According to r²SCAN+rVV10, CaFe2O4-type SrY2O4(001)/rock-salt CdO(100) has a work of separation of 1.41 J/m^2, a minimum distance across the interface d_min of 2.20 Å and a potential step due to the interface dipole of 0.398 eV. At the r²SCAN+rVV10 with HSE06 band edges level, 6H SiC(10-10) with a tetragonal WB(001) overlayer (remark: this method failed a lab check: a barrier's change between two metals on one substrate) shows a Φ_Bn of 1.47 eV and a Φ_Bp of 1.45 eV.